Calculated properties

octafluorocyclobutane adsorbed on bare Cu(100), coverage 0.99 per nm², intact by r²SCAN+rVV10 -> total Bader charge summed over the adsorbate atoms, net of nuclear charge -0.09 e, Δφ upon adsorption -0.22 eV
lithium aluminide in Fd-3m, nearest-neighbor N_i–v_Li pair, in a hole beside the vacant site by DFT-r2SCAN -> point-defect relaxation volume from a 256-site supercell calculation 8.2 Å^3, shortest defect–Al distance 1.81 Å, d(N–vac) 2.84 Å
amorphous In-Zn oxide (In:Zn = 5:1), metal atom (of those within 4 Å) whose 1s level changes most at an O vacancy (charge +2) by LAK ΔSCF on r²SCAN geometries (remark: not checked against measurements; a learned potential made the glass; some sites aren't minima in HSE06; some sites include a lasting rearrangement of the glass) -> 1-sigma scatter of the In 3d core-electron binding energy shift (ΔCEBE) across 28 sites where the atom concerned is indium 0.28 eV
hydrogenated amorphous silicon carbide (SiC:H) with 42% H (modelled as Si40C44H60), reaction Si-CH3 + H2S → Si-SH + CH4 of one molecule with one Si-CH3 bond, at one 1.88 Å bond picked as typical, with the attacked Si bonded to 4 C, and the leaving C to 3 H and 1 Si at angles of 106°, 108° and 120° to the bond by rev-vdW-DF2 on r²SCAN+rVV10 geometries (remark: barely checked against measurements; the glass is a bond-switching model; probably about 0.2 eV too low, to judge by coupled cluster on molecules) -> transition-state energy relative to the gas-phase molecule and pristine glass 2.06 eV, ETS − E(lowest state of the molecule beside the bond) 1.55 eV
decomposition of AlI3* to AlI2* + I* over Al/Sc-terminated Al3Sc(111) in the presence of preadsorbed atomic chlorine (8.6 atoms/nm²), 1.16 nm² of surface per periodic cell by harmonic transition-state theory on rev-vdW-DF2 (remark: this method missed its lab check on clean surfaces' barriers; the saddle has no imaginary mode on a rigid slab; may be too fast, as any rise to the separated fragments isn't counted) -> log10 k_fwd (s⁻¹) at 200 °C 2.5, log10 k_fwd (s⁻¹) at 300 °C 4.2, log10 k_fwd (s⁻¹) at 400 °C 5.4
zirconium(IV) silicate in I4_1/amd, v_Si, spin-polarized, total moment 2 μB at charge state 0 and 1 μB at charge state -1 by DD-r²SCAN (remark: the same atoms are lower as another defect) -> acceptor level (0/−) above Ev 2.93 eV, acceptor level (0/−) below Ec 4.75 eV
amorphous In-Ga-Zn-O (In:Ga:Zn = 5:1:6), O atom (bonded to 2 In and 2 Zn; 2.91 Å from the defect) at interstitial H (charge +1; as a hydroxyl; nearest metals Ga at 2.4 Å, In at 2.6 Å, Zn at 2.9 Å, In at 3.1 Å and In at 3.2 Å) by DFT-r2SCAN (remark: such values missed their lab check; a learned potential made the glass) -> ¹⁷O quadrupolar coupling constant C_Q 3.88 MHz, EFG asymmetry parameter η 0.42
Al(EtCp)Cl adsorbed on Al-terminated Ni2Al3(10-11) by optB88-vdW//rev-vdW-DF2 (remark: the same calculation in rev-vdW-DF2 missed its lab check) -> formation energy (reference phases: Al(s), CH4(g), HCl(g), H2(g)) 3.87 eV
product complex of the gas-phase protolysis MnCp2 + HI → MnCpI + CpH, sextet by PW6B95-D3(BJ)//ωB97X-D3(BJ) (remark: not checked against measurements; a ground state's spin is unsure) -> relative enthalpy at 298 K (vs. separated reactants) -97.7 kJ mol⁻¹
a-In-Ga-O (cation ratio In:Ga = 1:5), 28 O atoms (those within 4 Å of the defect) at an O vacancy with two H 3.9 and 4.1 Å away (charge 0; as two H on metals; the missing O was bonded to 3 Ga; the metals nearest to the vacant site are Ga at 2.1 Å, Ga at 2.1 Å, Ga at 2.8 Å, Ga at 2.9 Å and Ga at 2.9 Å) by DFT-r2SCAN (remark: not checked against measurements; a learned potential made the glass; includes a lasting rearrangement of the glass) -> average O 1s XPS binding-energy shift (initial-state approximation, referenced to the same atoms without the defect) -0.11 eV
amorphous In-Ga-Zn oxide (In:Ga:Zn = 3:2:1), In atom (bonded to 4 O and 1 H; to 5 O without the defect; 1.90 Å from the defect) at an O vacancy holding one H (charge +1; as H on metal; the missing O was bonded to 1 In, 1 Ga and 2 Zn; nearest metals In at 2.0 Å, Zn at 2.1 Å, Zn at 2.3 Å, Ga at 2.5 Å and In at 3.6 Å) by DFT-r2SCAN (remark: such values missed their lab check, which had only other elements; a learned potential made the glass; includes a lasting rearrangement of the glass) -> C_Q(¹¹⁵In) -110 MHz, EFG asymmetry parameter η 0.80
(111)-oriented SrF2 surface, reaction SrI* + F* + SiI4(g) → SrI2* + SiFI3(g) at a top Sr atom (originally bonded to 7 F), simulation cell with a 1.29 nm² cross-section parallel to the surface by RPBE//r²SCAN+rVV10 (remark: not checked against measurements; a state may be metastable) -> ligand uptake energy (negative = exothermic) -0.22 eV
Mo3Si in Pm-3n, dissolved Be, rich limits set by the pure elements or spontaneous vacancies, ignoring other compounds by RPBE on r²SCAN geometries (remark: the same calculation in r2SCAN missed its lab check; this route is in doubt) -> equilibrium activation energy Q for diffusion via Mo vacancies in the Mo-rich limit, measured from its lowest-energy site 5.03 eV, activation energy for Mo-vacancy-mediated diffusion at equilibrium under Si-rich conditions, referenced to the most stable site 2.99 eV
dimer-reconstructed Si(100)-(2×1) surface with each dimer atom capped by one Cl, etch step (*Ge)SiCl3 + *Si-Cl → *Ge-*Si + SiCl4(g), where the two that stay were already bonded before the step (SiCl4 leaving, with a neighbour's Cl; once the site has reacted with 2 Cl2; Ge in place of two of the site's Si neighbours), simulation cell with a 1.18 nm² cross-section parallel to the surface by rev-vdW-DF2//r²SCAN+rVV10 (remark: r2SCAN+rVV10 missed its lab check on barriers; includes the strain of a crowded layer) -> activation energy barrier 0.28 eV, activation energy of the reverse reaction, measured from the adsorbed products 1.09 eV, overall activation barrier including product desorption (maximum energy increase from any state to a subsequent one) 0.28 eV
the reaction HCOOH* → COOH* + H* on Mo(321) precovered with 2.4 (Cp) per nm², 1.67 nm² cell by RPBE//rev-vdW-DF2 (remark: the layer has a lower arrangement that the search missed; the barrier may be far too high, as the path may not begin at the reactant's lowest pose; any barrier to entering the layer is left out) -> transition-state energy referenced to the vapour-phase reactant 0.15 eV
diffusion of the interstitial H along the (114)[1-10] symmetric tilt grain boundary in C11b MoSi2 by RPBE (remark: not checked against measurements) -> defect formation energy at the boundary minus that of the same defect in bulk MoSi2 -0.80 eV
am-Ga2O3, O atom (bonded to 3 Ga; 3.90 Å from the defect) at interstitial H (charge -1; as H on metal; nearest metals Ga at 1.6 Å, Ga at 2.5 Å, Ga at 3.0 Å, Ga at 3.2 Å and Ga at 3.3 Å) by DFT-r2SCAN (remark: such values missed their lab check; a learned potential made the glass; usually not the lowest form at this charge; includes a lasting rearrangement of the glass) -> ¹⁷O quadrupolar coupling constant C_Q 6.34 MHz, EFG asymmetry parameter η 0.43
substitutional tin on an niobium site in a-Ni60Nb40, site-averaged by DFT-r2SCAN (remark: not checked against measurements; a learned potential made the glass; only 2 sites gave a value) -> substitution energy relative to bulk Sn and bulk Nb -0.14 eV
amorphous SiO2 slab bearing 4.1 OH per square nanometer of surface, band of the O-H stretch of weakly hydrogen-bonded OH bonded to Hf and Si (one mode per cell) at the reacting site after the step (O)2HfCl2* + H2O → (O)2HfCl(OH)* + HCl (earlier: HfCl4 binds at O-H and loses Cl as HCl, then the grafted group loses Cl as HCl to another O-H), cell covering 1.5 square nanometres by r²SCAN+rVV10 (remark: not checked against measurements; one small patch, and a learned potential made the glass; the product may have lower forms) -> absolute IR intensity A per cell (E-field perpendicular to the surface) 33 km/mol
Ru(hfac)2(CO)2 adsorbed on Ru(0001) precovered with 23.9 B per nm², 1.59 nm² cell, hfac: hexafluoroacetylacetonate by rev-vdW-DF2 (remark: this method missed its lab check on clean surfaces; the search may have missed a lower arrangement of the layer; the clean surface was searched harder than the layer) -> ΔΔE_ads vs. clean surface (positive = weaker binding) 2.15 eV
single Cl adatom supported on a WS2 monolayer sheet by transition-state theory on rev-vdW-DF2 (remark: the same calculation in r2SCAN+rVV10 missed its lab check on barriers; the prefactor is assumed, and may be tenfold off) -> rate constant k_hop(25 °C) per path, easiest direction 8.3e+09 s⁻¹, rate constant k_hop(100 °C) per path, easiest direction 3.9e+10 s⁻¹, rate constant k_hop(250 °C) per path, easiest direction 2.5e+11 s⁻¹
orthorhombic strontium bismuth tantalum oxide in Cmc2_1, Si_Bi by HSE06 + a hydrogenic model with r²SCAN's band mass (remark: the host's gap is unsure; not checked against measurements) -> donor level (+/0) above Ev 3.76 eV, donor level (+/0) below Ec 0.00 eV
gaseous AlBrI, name: bromoiodoaluminium by binary-encounter-Bethe (BEB) theory on G0W0 levels//ωB97X-D3(BJ) (remark: not checked against measurements) -> total electron ionization cross section at 10 eV 0.239 Å², total electron ionization cross section at 12 eV 1.40 Å², total electron ionization cross section at 15 eV 4.06 Å², total electron ionization cross section at 20 eV 7.57 Å², total electron ionization cross section at 30 eV 11.4 Å², total electron ionization cross section at 50 eV 13.3 Å²
amorphous In-Ga-Zn oxide (In:Ga:Zn = 1:4:1), O atom (bonded to 1 In and 2 Ga; 2.36 Å from the defect) at an O vacancy (charge 0; the missing O was bonded to 2 Ga and 1 Zn; nearest metals Ga at 1.5 Å, Ga at 1.6 Å, Zn at 2.7 Å, Ga at 3.0 Å and Ga at 3.5 Å) by DFT-r2SCAN (remark: such values missed their lab check; a learned potential made the glass) -> ¹⁷O quadrupolar coupling constant C_Q 5.47 MHz, EFG asymmetry parameter η 0.49
Ti substituting for Se in free-standing monolayer InSe by rev-vdW-DF2 (remark: the same atoms are lower as another defect; such values missed their lab check) -> double donor level (2+/+) above Ev -0.75 eV, double donor level (2+/+) below Ec 2.22 eV, (+2/+1) charge transition level relative to the vacuum level -6.91 eV, donor level (+/0) above Ev 0.43 eV, donor level (+/0) below Ec 1.04 eV, (+1/0) charge transition level relative to the vacuum level -5.73 eV
the gas-phase dissociative electron attachment e⁻ + CoCp(CO)(OH2) → CoCp(CO)⁻ + H2O by B2GP-PLYP-D3(BJ)//ωB97X-D3(BJ) (remark: not checked against measurements; a ground state's spin is unsure; spin-contaminated) -> 0 K thermochemical threshold energy -0.67 eV
otherwise H-terminated Ge(001)-(2×1), reaction Si3H8(g) → Si3H7* + H* (dissociative adsorption) at the two atoms of one dimer (bare Ge and bare Ge), cell cross-section 2.56 nm² parallel to the surface by transition-state theory on HSE06-D3(BJ)//r²SCAN+rVV10 (remark: r2SCAN+rVV10 missed its lab check on barriers) -> log10 of the number of barrier crossings per second per free site from the gas at 1 Torr, 300 °C 2.9, log10 of the number of barrier crossings per second per free site from the gas at 1 Torr, 400 °C 2.5, log10 of the number of barrier crossings per second per free site from the gas at 1 Torr, 500 °C 2.2, log10 of the surface reaction rate constant in s⁻¹, starting from the adsorbed state, at 300 °C 8.1, log10 of the surface reaction rate constant in s⁻¹, starting from the adsorbed state, at 400 °C 8.6, log10 of the surface reaction rate constant in s⁻¹, starting from the adsorbed state, at 500 °C 9.1
titanium disilicide in Cmcm, vacancy-mediated migration of aluminum, Si-site substitution plus Si vacancy, a < c < b cell convention by PBEsol on r²SCAN geometries (remark: the same calculation in r2SCAN missed its lab check) -> extrinsic diffusion activation energy (fixed vacancy concentration) 0.68 eV
the reaction Ta(CH3O)4* → Ta(CH3O)3* + CH3O* on Al-terminated Al3Ta(110) precovered with 10.8 O per nm², 1.4 nm² cell by RPBE//rev-vdW-DF2 (remark: the surface itself rearranges; the layer rearranges into a lower form than its reference; the layer has a lower arrangement that the search missed; the barrier may be too high, as the path starts above the reactants' lowest state; the saddle has no imaginary mode on a rigid slab; counts from the reactant's rearranged layer; the barrier may be too low, as DFT didn't follow the whole path) -> transition-state energy relative to the adsorbed reactant 0.90 eV
the gas-phase dissociative ionization e⁻ + Y(NH2)(OEt)2 → Y(NH2)(OEt) + OEt⁺ (rearranged) + 2 e⁻ by B2GP-PLYP-D3(BJ)//ωB97X-D3(BJ) (remark: not checked against measurements) -> 0 K thermochemical threshold energy 11.11 eV
α-gallium mononitride, nearest-neighbor Al_Ga–Mn_Ga pair, charge 0, spin 2, about Cs symmetry, nucleus: Ga with 4 N at 1.94 to 1.95 Å, 3.2 Å from the atom with the most spin, mean of 2 alike by PBEsol on HSE06 geometries (remark: the isotropic part lacks core polarization) -> isotropic hf interaction constant a of ⁶⁹Ga 21.1 MHz, axial hyperfine coupling constant b of ⁶⁹Ga (with A∥ = a + 2b) 1.48 MHz
ordered Mg0.75Cd0.25Te in P-43m, Sb_Cd, chemically ordered alloy by DD-RSH-CAM (remark: spin-orbit coupling matters here, and is left out) -> double donor level (2+/+) above Ev 0.54 eV, double donor level (2+/+) below Ec 2.81 eV, donor level (+/0) above Ev 1.98 eV, donor level (+/0) below Ec 1.38 eV, acceptor level (0/−) above Ev 2.44 eV, acceptor level (0/−) below Ec 0.92 eV